Calculated properties

At the BEEF-vdW level, a (001)-oriented Mo1 V6 W5 surface (space group Immm, No. 71) (6.4 Å thick film) shows a density of states within about 0.2 eV of the Fermi level of 1.166 states/eV per atom.
According to GGA-PBEsol, the (11-20) surface of Co2Sb3 (space group R-3c) (9.6 Å film) has a density of states within about 0.2 eV of the Fermi level of 0.721 states/eV per atom.
At the HSE12 level, the (110) surface of Pd2AgSn (space group Fm-3m) (9.0 Å film) shows a density of states within about 0.2 eV of the Fermi level of 0.303 states/eV per atom.
At the GGA-PBEsol level, a (111) film of YbIn3 (about 8 Å thick, with Ga for the outermost In) (remark: doubtful) shows a density of states within about 0.2 eV of the Fermi level of 0.599 states/eV per atom.
According to GGA-PBEsol, a (100)-oriented Rh1 Sc3 surface (space group Pnma, No. 62) (9.8 Å thick film) has a density of states within about 0.2 eV of the Fermi level of 1.551 states/eV per atom.
At the HSE06 hybrid DFT level, Au3AgIn5 (space group I-4m2) shows a density of states within about 0.2 eV of the Fermi level of 0.295 states/eV per atom.
According to HSE06 hybrid DFT, a (101)-oriented Fe1 Rh1 Ta4 surface (space group P4/mcc, No. 124) (5.9 Å thick film) has a density of states within about 0.2 eV of the Fermi level of 0.627 states/eV per atom.
According to WC, Ba3Cu2Si4 (space group C2/m) has a density of states within about 0.2 eV of the Fermi level of 0.625 states/eV per atom.
According to GGA-PBEsol, a (110)-oriented Hf6 N5 surface (space group C2/m, No. 12) (4.6 Å thick film) has a density of states within about 0.2 eV of the Fermi level of 0.619 states/eV per atom.
According to r2SCAN+rVV10, Ti2Co2Cu (space group P4/mbm) has a density of states within about 0.2 eV of the Fermi level of 0.755 states/eV per atom.
According to HSE06 hybrid DFT, the (100) face of MoP2 (molybdenum diphosphide) (space group Cmc2_1, No. 36) (7.8 Å thick film) has a density of states within about 0.2 eV of the Fermi level of 0.455 states/eV per atom.
At the HISS level, a (110)-oriented Ag2 Al1 La8 surface (space group C2/m, No. 12) (9.8 Å thick film) shows a density of states within about 0.2 eV of the Fermi level of 0.996 states/eV per atom.